Computed values

Task: estimate the r²SCAN+rVV10 result for hydroxylated m-ZrO$_{2}$($\bar{1}$11) (4.5 bridging OH nm⁻²) after exchange of 1.5 OH nm⁻² for Cl (1.33 nm² surface cell).
Answer: average Bader charge, before surface modification, on surface Zr atoms that receive 1 added Cl 2.67 e, avg. Bader partial charge, surface Zr carrying 1 added Cl, after modification 2.64 e, initial mean bond distance to back-bonded O neighbours, intact bonds, for surface Zr that takes up 1 added Cl 2.177 Å and mean Zr–O back-bond length after modification, intact back bonds of surface Zr bonded to 1 added Cl 2.165 Å

Q: What does rev-vdW-DF2 give for CH$_{2}$CHCC adspecies on the Si-terminated (011) surface of PtSi (cell axes b < a < c) (remark: this method missed its lab check; the surface itself rearranges)?
A: The formation energy relative to CH$_{4}$(g) and H$_{2}$(g) is 5.38 eV.

Task: estimate the r²SCAN ΔSCF on r²SCAN+rVV10 geometries result for a surface O atom (bonded to H and Si, and to Ga of the adsorbate; donating an H bond to O; 0.1 Å below the adsorbate-free surface's top heavy atom) beside the adsorbed product of the step Ga-O-H* + Hf(NMe2)4 → Ga-O-Hf(NMe2)3* + HNMe2 (earlier: GaMe3 binds at O-H and loses Me as CH4, then H2O replaces the grafted group's Me with OH, releasing CH4 (twice)) on α-cristobalite SiO$_{2}$(101) with 4.9 Q³ silanols/nm² (adsorbate coverage of 0.61 per nm²) (remark: its lab check passed, but had no case like this; the product may have lower forms).
Answer: binding energy E$_{b}$ of the oxygen 1s level with respect to the vacuum level of the surface without adsorbates (calibrated to one measured line) 539.59 eV, O 1s binding energy shift relative to the substrate peak 1.62 eV, O 1s XPS shift due to initial-state effects, measured from the substrate's own peak 1.61 eV and final-state contribution to the O 1s core-level shift relative to the substrate peak 0.01 eV

Task: estimate the r²SCAN on r²SCAN+rVV10 geometries result for a free-standing (-111) film of 6 cation layers cut from monoclinic (P21/c) HfO2 (bare, doped with 2 Lu for Hf and 1 O vacancy per 44 Å² cell, dopants in the outermost cation layer) (remark: the same calculation in r2SCAN+rVV10 missed its lab check).
Answer: segregation energy from the film's middle (negative if favorable) -0.918 eV per Lu